DFT results

compound & space group & case & functional & remark & result \\
\hline
Sc1.25Y0.75O3 & Ia-3, no. 206 & random substitutional alloy & HSE06 & - & calculated band gap 5.78 eV \\
Sc5SiS4 & I4/m, no. 87 & (100) face, top layer ScS, then ScSi and, on the other side, top layer ScS, then ScS, ScS and ScSi & r2SCAN & - & mean surface energy 0.93 J/m²; mean tensile surface stress averaged over directions 1.2 N/m \\
O-form P2O5 & - & - & r2SCAN & - & nearest neighbours (P–O) 1.45 Å \\
ordered CuAlSe1.5S0.5 & C2, no. 5 & Si-on-Al substitution (SiAl) & HSE06 & - & transition level above valence band (+1/-1) 1.91 eV; transition level below conduction band (+1/-1) 0.55 eV \\
Cr2SnTeO8 & Cmmm, no. 65 & (112) face, top layer 4 O, then Cr2SnTe, from the bulk band edges & r²SCAN+U & - & ionization energy 6.79 eV \\
κ-AlF3 & - & (110) face, top layer 2 F (out of 3 F), then F (out of 3 F) and Al2F2 & r2SCAN & - & outer atoms move out from slab middle (F) 0.05 Å \\
AgCuAl2Te4 & I-42m, no. 121 & vacancy on the Cu sublattice (VCu) & DD-RSH-CAM & - & transition level above valence band (0/-1) 0.07 eV; transition level below conduction band (0/-1) 1.73 eV \\
ordered BaTe0.2Se0.8 & Immm, no. 71 & (105) face, top layer Ba5TeSe4, then Ba5TeSe4, from the bulk band edges & HSE06 & - & electron affinity 2.21 eV \\
Mn5SiB2 & I4/mcm & (101) surface, ending in Mn over Si & r2SCAN & - & work function 3.92 eV \\
Ba3Al3As5 & R-3c, no. 167 & vacancy on the As sublattice (VAs), atomic position 18e: 0.63, 0, 0.25 & r²SCAN+rVV10 with HSE06 band edges & further charges may be stable & transition level above valence band (0/-1) 1.55 eV; transition level below conduction band (0/-1) 0.40 eV \\
La3ONS2 & C2/m, no. 12 & Mg-on-La substitution (MgLa), crystallographic site 4i, (x, y, z) = (0.2, 0, 0.67) & r²SCAN with HSE06 band edges & - & transition level above valence band (0/-1) 0.81 eV; transition level below conduction band (0/-1) 2.12 eV \\
4H-SiC & - & Mg–Be complex (MgSi–BeSi) & r2SCAN & Be_Si–Mg_Si(-4) may not be converged & lowest energy found relative to the nearest pair (charge -4, 4.36 Å apart) -0.65 eV \\
Pd2B & Pnnm, no. 58 & (100) face, top layer half a layer of B, then 2 Pd & r2SCAN & - & surface energy 1.80 J/m2 \\
Ca2P2S6 & P21/c & (010) surface, ending in half a plane of S over half a plane of S and CaP & r2SCAN & - & filled surface states above valence top 0.22 eV; tensile surface stress averaged over directions 0.0 N/m \\
Co2MnGe0.5Sn0.5 & Fm-3m & random alloy & r2SCAN & - & mixing energy 14.0 meV/atom; interaction parameter 0.224 eV per shared site; net spin moment 1.27 μB/atom; density 9.04 g/cm³; volume above Vegard's law 0.1 % \\
C4H7ClN2Na2O4S & Imma & N vacancy & DD-RSH-CAM & - & transition level above valence band (+1/0) 2.22 eV; transition level below conduction band (+1/0) 3.48 eV; transition level above valence band (0/-1) 3.91 eV; transition level below conduction band (0/-1) 1.79 eV \\
Pd6Te & R-3m, no. 166 & (10-11) face, top layer half a layer of Te, then Pd & r2SCAN & - & outer atoms move out from slab middle (Te) -0.28 Å \\
Nd2Ni2In & P4/mbm, no. 127 & (110) face, top layer Nd, then 2 In and, on the other side, top layer Ni, then Nd2Ni2 & r2SCAN & - & mean surface energy 1.18 J/m²; mean tensile surface stress averaged over directions 0.9 N/m \\
rutile GeO2 & - & vacancy–Si complex (VGe–SiGe) & r2SCAN & Si_Ge–v_Ge(-4) may not be converged; Si_Ge–v_Ge can rearrange into a lower defect & transition level above valence band (-3/-4) 1.28 eV \\
La4ZnGa3 & I4/mmm, no. 139 & neutral vacancy on the Zn sublattice (VZn), zinc-rich environment & r2SCAN & - & unrelaxed formation energy 0.80 eV \\
Gd2Si0.75Ge0.25O5 & P21/c, no. 14 & random substitutional alloy & HSE06 & - & calculated band gap 6.21 eV \\
PdSe8Cl2 & Pbca, no. 61 & - & r²SCAN+rVV10 & - & layer thickness between outermost nuclei 6.49 Å; layer spacing in the crystal 6.83 Å; shortest contact between layers 3.19 Å \\
Ca3Al2TiO8 & P21, no. 4 & (001) face, top layer 2 O, then Ti, from the bulk band edges & r2SCAN & - & electron affinity 3.07 eV \\
Ag2ZnI4 & Pmn21, no. 31 & (110) face, top layer Zn, then I & r²SCAN+rVV10 & - & calculated gap at face 2.52 eV \\